DFT results

We ran transition-state theory on optB88-vdW//r2SCAN+rVV10 on the reaction O-H* + Hf(NMe2)4 → O-Hf(NMe2)3* + HNMe2 (Hf(NMe2)4 = tetrakis(dimethylamido)hafnium) at a full inhibitor layer of pyridine (bound by pyridine + H* → C5H6N*; 1.4 per nm²) on amorphous TiO2 film surface with an areal OH density of 4.1/nm² (1.46 nm² periodic slab, gas held at 10 Pa) (remark: not checked against measurements; includes a rearrangement of the surface; one patch of a glass that a learned potential made; the reference layer relaxed to a lower form; with estimated vibrations) and found that its Arrhenius activation energy of desorption of the gaseous product (250 °C) is 0.70 eV and its log10 of the rate constant of desorption of the gaseous product in s⁻¹ (250 °C) is 11.3.
When the reaction O-H* + MoO2Cl2 → O-MoO2Cl* + HCl at a full inhibitor layer of bis(dimethylamino)dimethylsilane (bound by SiMe2(NMe2)2 + H* → SiC4H12N* + C2H7N; 2.3 per nm²), less one molecule per cell, on hydroxylated monoclinic ZrO2 (-111) surface with a bridging OH density of 4.5 nm⁻² (1.33 nm² periodic slab, gas held at 10 Pa) is calculated with transition-state theory on optB88-vdW//r2SCAN+rVV10 (remark: not checked against measurements; with estimated vibrations), the Arrhenius activation energy of desorption of the gaseous product (400 °C) is 0.36 eV and the log10 of the rate constant of desorption of the gaseous product in s⁻¹ (400 °C) is 12.5.